## intermediate in the aqueous cleavage of the Si-C bond of SiF3-CH2SiH3 (a cluster model of SiC or SiCO) by water (helped by NH3), 3 further explicit waters, etchant at 1 mol/L, associative path; at this point: adduct
ωB97M-V/SMD//B3LYP-D4 results
WBI(Si–C_leaving): 0.76
IAO partial charge of the central Si: 1.89 e
IAO-derived partial atomic charge on the C being displaced: -1.12 e
new-bond Si–O Wiberg index: 0.69

## the second transition state in the aqueous cleavage of the Si-C bond of Si(OH)3-C6H5 (a cluster model of a low-k film, as made or after a plasma) by OH⁻, 3 further explicit waters, etchant at 1 mol/L, associative path; at this point: Si-C breaks and H transfer
ωB97M-V/SMD//B3LYP-D4 results
WBI(Si–C_leaving): 0.20
IAO partial charge of the central Si: 1.88 e
IAO-derived partial atomic charge on the C being displaced: -0.47 e